First-principles data

Calculations on ZrSiSe₄ [I4₁/amd] with LDA yield a heat of formation of -0.77 eV/atom.

Calculations on Pt₃Se [Cmcm] (P = 4 GPa) with r2SCAN yield a volume of 16.5 Å^3/atom.

With SevenNet-0 (machine-learned potential), we obtain for Mn₄Se₃S [P4̄3m] (remark: not the ground state) a compression modulus of 55 GPa.

Calculations on Hf₃Zr₃GeSi₂ [P6̄2m] (+1.5% biaxial (112̄0) strain at constant perpendicular cell length) with mBEEF yield a near-Fermi-level density of states (DOS, window half-width ≈ 0.2 eV) of 0.560 states/eV per atom.

Calculations on Fe₇SnAl₄ [P3̄m1] with r2SCAN yield a near-Fermi-level density of states (DOS, window half-width ≈ 0.4 eV) of 0.628 states/eV per atom, a spin polarisation in the vicinity of the Fermi level of -53.40 % and a largest on-site spin moment of 2.698 μB.

With PET-OMat-S (machine-learned potential), we obtain for Ta₇Ge [Pm3̄] a lowest zone-centre optic mode frequency (negative when imaginary) of 80.00 cm^-1.

Calculations on UNi₂Ge₂ [I4/mmm] (+3% biaxial (100) strain at constant perpendicular cell length) with LDA yield a near-Fermi-level density of states (DOS, window half-width ≈ 0.4 eV) of 1.851 states/eV per atom and a largest on-site spin moment of 1.889 μB.

Calculations on Ca₂N₂Cl [C2/c] with PBEsol yield a volume of 16.5 Å^3/atom.

Calculations on Fe₃Cu₂Co₂ [C2/m] with PBEsol yield an avg. NN distance at the Fe site (12 neighbors) of 2.502 Å.

Calculations on LiTaRuSi [F-43m] with PET-OMat-S (machine-learned potential) yield a Voigt–Reuss–Hill shear modulus of 100.9 GPa, a Hill-averaged Young's modulus of 256.1 GPa, an elastic stiffness coefficient c11 of 271.0 GPa, an elastic stiffness coefficient c12 of 141.9 GPa, an elastic stiffness coefficient c44 of 136.2 GPa and a Poisson's ratio (Voigt–Reuss–Hill average) of 0.269.

Calculations on PAt₃ [R3̄] with LDA yield an electron effective mass of 0.24 m_0.

Calculations on Cs2SnO2 [P-1] with MACE-MPA-0 (machine-learned potential) (remark: without LO-TO splitting) yield a highest-frequency Γ mode without LO–TO splitting of 509 cm^-1.